First-principles data

gas-phase dissociative ionization e⁻ + NEtMe → C2H5 + NMe⁺ (rearranged) + 2 e⁻, parent molecule: ethylmethylaminyl radical | CCSD(T)//ωB97X-D3(BJ) (remark: not checked against measurements) | thermochemical onset at 0 K 10.68 eV
Cr/1H-MoSe2 free-standing monolayer with a four-Se vacancy cluster made of two adjacent empty columns (one Cr atom) | RPBE on r2SCAN+rVV10 geometries (remark: the same calculation in r2SCAN+rVV10 missed its lab check) | adsorption energy at the most stable site, relative to the isolated atom (positive = bound) 2.62 eV | energy at the top of the pass-through barrier, relative to the atom far from the sheet -2.30 eV | energy at the most stable site relative to an adatom on the pristine sheet -1.97 eV | transition-state energy for passing through the sheet, relative to an adatom on the pristine sheet -1.66 eV
B-doped wurtzite Al0.67Sc0.33N with B on 8.33% of cation sites, (0001) film at -3% biaxial strain, one quasi-random Al28Sc16B4N48 cell | LDA (remark: not checked against measurements) | lattice constant a 3.132 angstrom | cell parameter c 5.032 angstrom
wurtzite AlN with Lu on 16.7% of the cation sites, (0001) film at +3% biaxial strain, one quasi-random Al40Lu8N48 cell | r2SCAN+rVV10 (remark: not checked against measurements) | ε⊥^S (static, E ⊥ c) 9.15 | clamped static relative permittivity along the c axis 11.92
interstitial O near the interfaces of HfO2 over SiO2 on Si(110), 0.7 Å into the amorphous SiO2 from interface 3, the second interface of SiO2 with HfO2, bonded to 1 Hf + 1 O at charge 0, bonded to 3 Hf at charge -2 | TASK (remark: one site in one model; shallow levels aren't counted; the defect moves or rebonds away from this site; its depth differs with its charge) | Fermi-level-independent charge state within the band gap of Si -2 e
β-Ga2O3, W_i center | r²SCAN | Bader charge of the W atom in charge state +6 3.15 e | Bader charge of the W atom in charge state +5 2.87 e | Bader charge of the W atom in charge state +4 2.45 e | Bader charge of the W atom in charge state +3 2.30 e | Bader charge of the W atom in charge state +2 1.88 e
gas-phase reaction cyclo[CH(SiH3)CHCHCHCH] → cyclo[C(SiH3)CHCHCHCH] + H | r2SCAN+rVV10//PBE0-D3(BJ) (remark: not checked against measurements) | molar enthalpy of reaction at 298 K 334.8 kJ mol⁻¹
2H-Se2W (space group P6_3/mmc, No. 194), Ru_W center | r2SCAN+rVV10 (remark: the spin is unsure) | unpaired electron number in the q = +2 state 0.0 | unpaired electron number in the q = +1 state 1 | unpaired electron number in the q = 0 state 0.0 | Ru local moment for q = +1 (PAW sphere) 0.30 μ_B
ordered Hf0.5Zr0.5O2 (space group Pc, No. 7), Au_Hf center, an ordered alloy, in its lowest form at each charge | HSE06 (remark: the supercell may bias an open shell's anisotropy; not checked against measurements) | change in defect formation energy at -1.5% volumetric strain under hydrostatic deformation, charge state 0 26 meV | change in defect formation energy at +1.5% volumetric strain under hydrostatic deformation, charge state 0 -29 meV | change in defect formation energy at -2% biaxial strain in the (001) plane for charge state 0 -56 meV | change in defect formation energy at +2% biaxial strain in the (001) plane for charge state 0 8 meV | formation energy change ΔE_form of the defect in charge state 0 (uniaxial stress ∥ [100], -1% strain) 16 meV | formation energy change ΔE_form of the defect in charge state 0 (uniaxial stress ∥ [100], +1% strain) -19 meV
Mg-doped polar orthorhombic HfO2 (Pca2₁) with Mg on 3.12% of cation sites and charge-compensating vacancies on 1.56% of O sites, (111) film at +3% biaxial strain, one quasi-random Hf31MgO63 cell, single domain, axis 1 the long one and 3 along the polarization as counted from fluorite | LDA (remark: not checked against measurements; functionals disagree widely) | piezoelectric tensor component e33 -1.08 C m⁻²
H2_ads → 2 H_ads on Ru(0001) (preadsorbed Cp, 1.3 nm⁻²), 1.59 nm² cell | harmonic transition-state theory on rev-vdW-DF2 (remark: this method missed its lab check on clean surfaces' barriers) | common logarithm of the rate constant of the back reaction in s⁻¹ per site, at 300 °C and unit coverages 7.1 | log10(reaction probability per collision from the gas) at 300 °C, site blocking by the layer ignored 0.0
pristine Mo(110), methanethiol adsorbed, 1.12 nm² cell | RPBE//r2SCAN+rVV10 (remark: not checked against measurements) | molecular adsorption energy, E(surface + molecule) − E(surface) − E(molecule) -0.87 eV
gas-phase reaction CrO2(OH)⁻ → CrO(OH)⁻ + O | ωB97M-V//ωB97X-D3(BJ) (remark: not checked against measurements; unsure, as CCSD(T) disagrees; the double hybrid and the other functionals disagree) | dissociation energy at 0 K 5.97 eV
a-InGaZnO4 (low density, 4.75 g/cc), O atom (bonded to 1 In, 1 Ga and 1 Zn; 3.46 Å from the defect) at an O vacancy holding two H (charge +2; as one H on metal and a hydroxyl; the missing O was bonded to 1 In and 3 Zn; nearest metals Zn at 1.9 Å, In at 1.9 Å, Zn at 2.0 Å, Zn at 3.1 Å and Zn at 3.2 Å) | r²SCAN (remark: such values missed their lab check; a learned potential made the glass) | ¹⁷O C_Q 5.19 MHz | electric-field-gradient (EFG) asymmetry η 0.67
rock salt GaN with Zn on 8.33% of the cation sites and Si on 8.33% of the cation sites, stress-free, one quasi-random Ga40Zn4Si4N48 cell | HSE06 on r2SCAN+rVV10 geometries (remark: this method missed its lab check) | calculated Eg (counting any defect levels) 1.98 eV
GaN, Er_Ga center, neutral, 1e20 defects/cm³ | HSE06 (partly with r2SCAN force constants) + T-matrix and Boltzmann transport (remark: the same calculation in r2SCAN missed its lab check; from a small supercell, whose images affect the defect strongly) | mean defect-induced phonon scattering rate at 1 THz 0.28 ns⁻¹ | mean defect-induced phonon scattering rate at 1.5 THz 2.1 ns⁻¹ | mean defect-induced phonon scattering rate at 2 THz 14 ns⁻¹ | mean defect-induced phonon scattering rate at 3 THz 220 ns⁻¹ | mean defect-induced phonon scattering rate at 4 THz 65 ns⁻¹ | mean defect-induced phonon scattering rate at 6 THz 39 ns⁻¹